According to PBE with harmonic solubility and trapping, H in Rh with 100 ppm of Pd impurities (+1.5 GPa, 135 °C) (remark: positive pressure is hydrostatic tension) has a log10 of the apparent Sieverts' law constant in mol/(m³ Pa^0.5) of -2.76. According to PBE with harmonic solubility and trapping, H in Mo with 220 ppm Rh at 100 °C has a log10 of the apparent Sieverts' law constant in mol/(m³ Pa^0.5) of -7.89. At the PBE with harmonic solubility and trapping level, H in Ir with 10000 ppm of Ru impurities (+0.75 GPa, 480 °C) (remark: positive pressure is hydrostatic tension) shows a log10 of the apparent Sieverts' law constant in mol/(m³ Pa^0.5) of -6.34. According to PBE with harmonic solubility and trapping, H in the Ir matrix with 100 ppm Ti solute at a temperature of 530 °C has a log10 of the apparent Sieverts' law constant in mol/(m³ Pa^0.5) of -6.05. At the PBE with harmonic solubility and trapping level, H in the Cu matrix with 100 ppm Mo solute at a temperature of 240 °C shows a log10 of the apparent Sieverts' law constant in mol/(m³ Pa^0.5) of -4.86. At the PBE with harmonic solubility and trapping level, H in Mo with 1000 ppm Sc at 150 °C shows a log10 of the apparent Sieverts' law constant in mol/(m³ Pa^0.5) of -6.66. At the PBE with harmonic solubility and trapping level, deuterium dissolved in a dilute W–Ru alloy (20 ppm Ru) at 300 °C shows a log10 of the apparent Sieverts' law constant in mol/(m³ Pa^0.5) of -9.04.